DFT results

Crystal; Symmetry; measured; Method; Result
BiCu3Pd4; P4/mmm, #123; -; r²SCAN; volume 14.8 Å³/atom
Fe3Ge2; P-6m2, #187; -; r²SCAN; calculated band gap 0.00 eV
PtCaSb; Pnma, #62; -; r²SCAN; "colour CIELAB (L*) 67; colour CIELAB (a*) -1; colour CIELAB (b*) -3; colour CIELAB (C*) 4"
GaYCa2Te5; Cmc21, #36; -; HSE; calculated band gap 1.39 eV
Lu2Na2B2TeO10; P21/c, #14; -; r²SCAN; "field gradient Vzz (Te) 15.4 ×10²¹ V/m²; field gradient's asymmetry (Te) 0.31"
ZnPtY; P-62m, #189; -; r²SCAN; "reflectance (450 nm) 46 %; reflectance (550 nm) 49 %; reflectance (633 nm) 56 %; reflectance (650 nm) 57 %"
Sn4AuSr; Cmcm, #63; -; r²SCAN; "mean Bader charge (Sr) 1.36 e; mean Bader charge (Au) -1.00 e; mean Bader charge (Sn) -0.09 e"
Hf4PN3; P63/mmc; -; r²SCAN; resistivity times mean free path along worst axis 34.3 ×10⁻¹⁶ Ω m²
Mn2Hg5; P4/mbm; formation enthalpy -9.19 kJ/mol; r²SCAN; energy of formation 0.03 eV/atom
RbAsClF3; P-1, #2; -; r²SCAN; "hole mass (at 3° from b) 5.0 m_e; hole mass (at 15° from [10−1]) 13 m_e; hole mass (at 28° from [111]) 22 m_e"
WFeO4Cl; P4/nmm, #129; -; r2SCAN+U+rVV10; "shear modulus 18.3 GPa; Young's modulus 48.5 GPa; Poisson ratio 0.32; density 4.92 g/cm³; hydrostatic bulk modulus 27.7 GPa; universal anisotropy index 7.0"
Ba3Ga5; Cmcm; -; r²SCAN; energy of formation -0.52 eV/atom